Calculated properties

According to SOGGA, melilite-type Ba2CuGe2O7 (100) (thickness t = 8.5 Å) has a magnetization M of 0.08 μ_B/atom. According to MS-B86bl, In1 Pd2 Ti1 (110) (Fm-3m) (thickness t = 4.5 Å) has a density of states N(E) averaged over approximately E_F ± 0.2 eV of 0.974 states/eV per atom. At the EAM (force field) level, Mg2 Pd8 Pt3 (P-1) shows a minimum optical phonon frequency ω_min at the Γ point (imaginary modes negative) of 53.98 cm-1. According to HISS+SOC, a (010) film of O6 Sb1 Sc1 Sr2 (~11 Å thick) has an electron affinity of 3.17 eV. At the r²SCAN+rVV10 level, As6 Cs1 Na15 Rb2 (P31m) (remark: doubtful: the gap is so narrow that the bands may be inverted) shows a harmonic mean of the directional hole effective masses of 0.898 m_0. At the vdW-DF-cx level, K5PtAgO2 (P4/mmm) (remark: doubtful: the gap is so narrow that the bands may be crossed or inverted) shows a calculated E_gap of 0.10 eV. At the DFT-HSE06 level, Ag2 Ba2 Ca1 S4 (010) (C2/m) (thickness t = 4.0 Å) shows an ionization potential (IP) of 4.46 eV. At the HSE12s level, Co4 Ge4 Sn2 Y1 (I-42m) shows a density of states N(E) averaged over approximately E_F ± 0.4 eV of 0.283 states/eV per atom.